Calculations on Al_In in Zr2InN (space group P63/mmc, No. 194) (1/8 substitution) with r2SCAN+SOC yield an energy of substitution of 0.2 eV.
Calculations on Al_Fe in Ni3Fe (space group P63/mmc, No. 194) (1/6 substitution) with SevenNet-l3i5 (machine-learned potential) yield an energy of substitution of -1.3 eV.